Computed values

the first intermediate in the aqueous cleavage of the Si-O bond of Si(OH)F2-OSiH3 (a cluster model of SiO2) by H3PO4, 4 further explicit waters, etchant at 1 mol/L, associative path; at this point: adduct by B3LYP-D4/C-PCM → interatomic distance r(Si-O) for the bond to the departing group 1.644 angstrom
third transition state for Si–O bond cleavage in Si(OH)2F-OSi(OH)3 (SiO2 cluster model) by H3PO4 in water, 6 further explicit waters, etchant at 1 mol/L, associative path; at this point: Si-O breaks by B3LYP-D4/C-PCM → interatomic distance r(Si-O) for the bond to the departing group 2.235 angstrom, modulus of the imaginary frequency ωi 94 1/cm
the second transition state in the aqueous cleavage of the Si-O bond of Si(CH2CH2CF3)(OH)2-OSiH3 (a cluster model of a low-k film or a silane's monolayer) by acid hydrolysis with H3O⁺, 3 further explicit waters, etchant at 1 mol/L, associative path; at this point: Si-O breaks and H transfer by B3LYP-D4/C-PCM → interatomic distance r(Si-O) for the bond to the departing group 2.065 angstrom, modulus of the imaginary frequency ωi 510 1/cm
third transition state in the aqueous cleavage of the Si-O bond of SiF3-OZr(OH)3 (a cluster model of a silicate of Zr) by F⁻, 3 further explicit waters, etchant at 1 mol/L, associative path; at this point: Si-O forms and H transfer by B3LYP-D4/C-PCM → interatomic distance r(Si-O) for the bond to the departing group 1.702 angstrom, modulus of the imaginary frequency ωi 91 1/cm, bond-forming Si–O distance 2.953 angstrom, angle between the forming bond and the leaving-group bond 73 degrees